DFT results

With PET-OMAD-S (machine-learned potential), we obtain for layered LiNbO₂ (uniaxial strain ε = -1.5% along [1-100]) a strain energy Es of 2.448 meV per atom and an applied uniaxial stress (σ > 0 for tension) of -5.615 GPa.

Calculations on the magnesium cadmium mercury sulfide MgCd₂Hg₂S₅ [C2/m] with DFT (LDA) yield a DOS within ~0.2 eV of EF of 0.230 states/eV per atom.

Calculations on NbZrW2C4 [P2/m] with DFT (r2SCAN) yield a DOS within ~0.2 eV of EF of 0.338 states/eV per atom, a shear modulus (VRH average) of 212.7 GPa, an isotropic Young's modulus in the Voigt–Reuss–Hill (VRH) scheme of 523.7 GPa, a ν (Hill average) of 0.231, a longitudinal wave velocity of the polycrystalline aggregate of 7.372 km/s and an aggregate shear-wave velocity VS of 4.359 km/s.

Calculations on NiAs-type BaO [P6₃/mmc] (with the lattice vectors of RaO) with HSE06+BSE yield a median optical transition energy E_med of 6.442 eV.